Task: estimate the transition-state theory on optB88-vdW//r2SCAN+rVV10 result for the reaction O-H* + MoCl5 → O-MoCl4* + HCl at a full inhibitor layer of trimethoxy(propyl)silane (bound by Si(nPr)(OMe)3 + H* → SiC5H13O2* + CH4O; 2.5 per nm²) on amorphous HfO2 with 6.7 OH per 100 Å² of surface (1.19 nm² periodic slab, gas held at 10 Pa) (remark: not checked against measurements; from a constrained structure, not a true saddle; one patch of a glass that a learned potential made; other bonds change too; the true top may be higher; with estimated vibrations).
Answer: log10 of the site-normalised net rate (s⁻¹) at 250 °C, parallel reactions not considered -12.9, log10 of the site-normalised net rate (s⁻¹) at 400 °C, parallel reactions not considered -10.5 and log10 of the site-normalised net rate (s⁻¹) at 550 °C, parallel reactions not considered -8.9

Task: estimate the transition-state theory on r2SCAN+rVV10 result for the reaction HfCl4 → HfCl3* + Cl* at a full inhibitor layer of butanethiol (bound by BuSH + OH* → C4H9S* + H2O; 5.5 per nm²), less one molecule per cell, on hydroxylated wurtzite ZnO(0001) (5.6 bridging OH/nm²) (1.44 nm² periodic slab, gas held at 10 Pa) (remark: not checked against measurements; from a constrained structure, not a true saddle; in the adsorbed product the ligand only bridges to the surface; other bonds change too; the polar slab has an unscreened field; the top may be a constrained point on the way into the layer; the top of the way in, as none of the reaction's own was located; with estimated vibrations).
Answer: log10 of the site-normalised net rate (s⁻¹) at 150 °C, parallel reactions not considered -4.7, log10 of the site-normalised net rate (s⁻¹) at 250 °C, parallel reactions not considered -4.0 and log10 of the site-normalised net rate (s⁻¹) at 350 °C, parallel reactions not considered -3.5